Calculated properties

- Ca4Se3S [Pm-3m, No. 221]: PET-OMAD-S (machine-learned potential) polycrystalline shear wave velocity 3.075 km/s, Debye temperature from elastic constants 349.0 K
- Pt2In3 [P-3m1]: GGA-PBEsol ρ 12.31 g/cm^3, average nearest-neighbor distance ⟨dNN⟩ 2.725 Å, lattice parameter a 4.541 Å, cell parameter along the c axis 5.547 Å, average distance from the In site to its first coordination shell 2.959 Å; vs observed: a = 4.53, c = 5.51 Å (D5_13)
- Ti2AlCu [P4mm, No. 99]: GGA-PBE (remark: doubtful: the average over energy may be far from the value at the Fermi level itself, and can even change the other way) D(E) averaged from about 0.2 eV below to about 0.2 eV above EF 0.816 states/eV per atom
- InAlN2 [R3m, No. 160]: r²SCAN volume per atom 13 Å3/atom
- perovskite-type LaRh3B: r²SCAN D(E) averaged from about 0.2 eV below to about 0.2 eV above EF 0.717 states/eV per atom
- GaAlN2 [P3m1, No. 156], biaxially strained by -1% in the (11-20) plane: GGA-PBEsol lattice strain perpendicular to the (11-20) planes 0.678 %
- MgHgS2 [P-4m2, No. 115], ε_[001] = -3%, uniaxial: PET-MAD-S 1.6+D3(BJ) (machine-learned potential) energy difference ΔE with respect to the unstrained lattice 1.322 meV/atom, applied uniaxial stress (σ > 0 for tension) -0.566 GPa
- NaTiO2 [R-3m], on the lattice of NaScO2: GGA-PBEsol magnetic moment 0.2 μB per atom
- CdTe, biaxially strained by +1% in the (001) plane: B3PW91 calculated lowest direct bandgap 1.786 eV; vs observed: unstrained CdTe (cubic, F-43m): band gap = 1.44 eV (direct)
- Pt2Si [I4/mmm, No. 139]: r²SCAN (remark: without LO-TO splitting) highest optical phonon frequency at Γ 333 cm⁻¹
- TaRuNiAl [P4mm]: SevenNet-0 (machine-learned potential) (remark: doubtful: it relaxed to a cell whose proportions differ from the given one's by over 8%) c44 60.50 GPa, Poisson's ratio (Hill) 0.355, polycrystalline longitudinal elastic wave velocity vl 4.375 km/s, polycrystalline shear wave velocity 2.072 km/s, Debye temperature from elastic constants 285.6 K
- zinc-blende ZnS [F-43m, No. 216], biaxially strained by +2% in the (001) plane: GGA-PBEsol calculated VBM–CBM gap 1.9 eV; vs observed: unstrained ZnS (β, F-43m): band gap = 3.6 eV (0 K)